Within rev-vdW-DF2, the H adatom on CO-precovered, Si-terminated Mo3Si(110) (3.0 CO per nm²) (1.35 nm² surface supercell) is found to have a smallest bond length between H of the adsorbate and Mo of the surface of 1.92 Å.